First-principles data

## Bi₂Te₂Se, freestanding sheet
DFT-PBEsol results
unit-cell parameter a: 4.262 angstrom
mean NN distance: 3.037 angstrom
thickness d from the bottommost to the topmost atom: 7.207 angstrom
shortest Bi–neighbor distance in the first coordination shell: 3.028 angstrom
d_max from Bi to its first coordination shell: 3.072 angstrom

## HgPtBi [P4/nmm], at 1.5 GPa
DFT-PBE results
unit-cell parameter a: 4.132 angstrom
c: 7.797 angstrom
theoretical density: 15.08 g/cm3
mean NN distance: 2.848 angstrom
Bi-site bond distance averaged over the first neighbor shell: 2.811 angstrom

## ordered Rb₀.₅K₀.₅MgF₃ [P4/mmm], (001) biaxial strain, ε = -0.8%
DFT-PBEsol results
unit-cell parameter a: 3.988 angstrom
c: 8.082 angstrom
theoretical density: 3.710 g/cm3
mean NN distance: 2.163 angstrom
shortest K–neighbor distance in the first coordination shell: 2.809 angstrom
d_max from K to its first coordination shell: 2.820 angstrom

## Cr₃Co₃O₈ [R3̄m]
PBE+U results
unit-cell parameter a: 5.960 angstrom
c: 14.37 angstrom

## WTiMo₂Te₈ [Pm], (010) biaxial strain, ε = +4.5%
PBE+D3(BJ) results
unit-cell parameter a: 6.702 angstrom
b-axis length: 3.356 angstrom
c: 13.70 angstrom
theoretical density: 7.806 g/cm3
mean NN distance: 2.742 angstrom
shortest Ti–neighbor distance in the first coordination shell: 2.725 angstrom

## Cd6Hg2MgZnTe10 [Pm], +1% biaxial strain in the (001) plane
DFT-PBE results
unit-cell parameter a: 8.132 angstrom
b-axis length: 4.700 angstrom
c: 18.99 angstrom
theoretical density: 5.643 g/cm3
mean NN distance: 2.831 angstrom
shortest Te–neighbor distance in the first coordination shell: 2.688 angstrom

## ordered Ga₀.₅Al₀.₅As₀.₅P₀.₅ [Pm], -3% [010] uniaxial strain
DFT-PBEsol results
unit-cell parameter a: 5.637 angstrom
b-axis length: 3.815 angstrom
c: 7.872 angstrom
theoretical density: 3.975 g/cm3
mean NN distance: 2.377 angstrom
shortest As–neighbor distance in the first coordination shell: 2.414 angstrom

## ordered MgSe₀.₂₅Te₀.₇₅ [P4̄m2]
DFT-PBEsol results
unit-cell parameter a: 4.478 angstrom
c: 12.54 angstrom
theoretical density: 3.692 g/cm3
mean NN distance: 2.714 angstrom

## CsAg₃O₂ [P3̄m1]
DFT-PBE results
unit-cell parameter a: 5.801 angstrom
c: 5.708 angstrom
theoretical density: 4.877 g/cm3
mean NN distance: 2.358 angstrom

## ordered BaZr₀.₅Ti₀.₅O₃ [Fm3̄m]
DFT-PBE results
unit-cell parameter a: 8.261 angstrom
theoretical density: 6.006 g/cm3
mean NN distance: 2.202 angstrom

## KCl
DFT-r2SCAN results
unit-cell parameter a: 6.289 angstrom
theoretical density: 1.991 g/cm3
mean NN distance: 3.144 angstrom
shortest Cl–neighbor distance in the first coordination shell: 3.144 angstrom
d_max from Cl to its first coordination shell: 3.144 angstrom
observed: a = 6.28 Å (298 K, x-ray diffraction), density = 1.98 g/cm³ (cubic, 298 K)

## NiCdO₄ [Imma], under 9 GPa pressure
DFT-PBEsol results
unit-cell parameter a: 5.119 angstrom
b-axis length: 5.823 angstrom
c: 9.626 angstrom
theoretical density: 5.442 g/cm3
mean NN distance: 1.732 angstrom

## Ta₃Ge₂Si₄ [C2], -2% [100] uniaxial strain
DFT-PBE results
unit-cell parameter a: 4.777 angstrom
b-axis length: 8.479 angstrom
c: 6.683 angstrom
theoretical density: 9.820 g/cm3
mean NN distance: 2.598 angstrom
shortest Ta–neighbor distance in the first coordination shell: 2.618 angstrom

## Fe₄PtNi₃ [C2/m], (001) biaxial strain, ε = +0.5%
DFT-PBE results
unit-cell parameter a: 8.206 angstrom
b-axis length: 3.643 angstrom
c: 7.204 angstrom
theoretical density: 10.23 g/cm3
mean NN distance: 2.505 angstrom
shortest Fe–neighbor distance in the first coordination shell: 2.479 angstrom

## Zn5Sn [R32], at 10 GPa
DFT-PBE results
unit-cell parameter a: 4.564 angstrom
c: 16.00 angstrom
theoretical density: 7.693 g/cm3
mean NN distance: 2.600 angstrom
shortest Sn–neighbor distance in the first coordination shell: 2.692 angstrom
d_max from Sn to its first coordination shell: 2.692 angstrom

## Nb₅MoN₆ [P6̄m2], (0001) biaxial strain, ε = -1%
DFT (LDA) results
unit-cell parameter a: 2.905 angstrom
c: 16.48 angstrom
theoretical density: 8.886 g/cm3
mean NN distance: 2.160 angstrom
shortest N–neighbor distance in the first coordination shell: 2.136 angstrom
d_max from N to its first coordination shell: 2.185 angstrom